Calculated properties

When B27-TiB is calculated with vdW-DF2, the density of states N(E) averaged over approximately E<sub>F</sub> ± 0.4 eV is 0.575 states/eV per atom.
We ran DFT-r2SCAN on Al<sub>2</sub>ScLaO<sub>6</sub> (P4/mmm) (1/1 superlattice) and found that its formation enthalpy is -3.44 eV/atom.
When SnTi<sub>4</sub>Sb (P-6m2) (1/1 superlattice) is calculated with DFT-r2SCAN, the mean atomic volume is 18.2 Å^3/atom.
When Cd<sub>2</sub>Mg<sub>2</sub>SSe<sub>3</sub> (Cm) is calculated with PET-OMAD-S (machine-learned potential), the formation enthalpy is -0.92 eV/atom.
We ran PBEsol+D3(BJ) on CdZnK<sub>2</sub>F<sub>6</sub> (P4/mmm) (2/2 superlattice) (remark: doubtful: it includes the strain energy of another functional's geometry) and found that its formation enthalpy is -2.48 eV/atom.
We ran PET-OMat-S (machine-learned potential) on Bi<sub>4</sub>Zn<sub>4</sub>SrBa (P4/mmm) (1/1 superlattice) and found that its bulk modulus B<sub>0</sub> is 42 GPa.
When BiNiRhSrSb (P4/nmm) (1/1 superlattice) is calculated with AM05 (remark: doubtful: it includes the strain energy of another functional's geometry), the formation enthalpy is -0.46 eV/atom.
When Sn<sub>2</sub>Ni<sub>2</sub>SrBa (Cm) (1/1 superlattice) is calculated with DFT-PBEsol, the density of states N(E) averaged over approximately E<sub>F</sub> ± 0.4 eV is 0.546 states/eV per atom.
When BaSrCd2Sb4 (P4mm) (3 + 3 superlattice) is calculated with DFT-HSE06, the mean atomic volume is 31.0 Å^3/atom.
When Ga<sub>2</sub>MgSe<sub>4</sub> (P-42m) is calculated with WC, the electron band mass is 0.14 m_0.
We ran DFT-HSE06 on CsHTe (P2<sub>1</sub>/m) and found that its mean interatomic distance between cesium and its 3 nearest neighbouring atoms is 3.479 Å.
We ran r²SCAN+rVV10 on Ga<sub>2</sub>CoIr<sub>2</sub>FeMn<sub>2</sub> (P-4m2) and found that its calculated band gap is 0.00 eV.
When Ni<sub>3</sub>Co<sub>3</sub>Ir<sub>2</sub> (Pmm2) (1/1 superlattice) is calculated with DFT-PBEsol, the magnetization M is 0.97 μB per atom.
We ran DFT-HSE06 on 2H-GaAgO<sub>2</sub> and found that its calculated band gap is 2.08 eV. Experiment gives GaAgO2 (β, cristobalite type) a band gap of 2.18 eV.
We ran MACE-MPA-0 (machine-learned potential) on LaAuO2 (P63/mmc) and found that its mean atomic volume is 19.6 Å^3/atom.
When Rh<sub>2</sub>LaSi<sub>2</sub>O (I4/mmm) is calculated with DFT-PBEsol, the formation enthalpy is -1.51 eV/atom.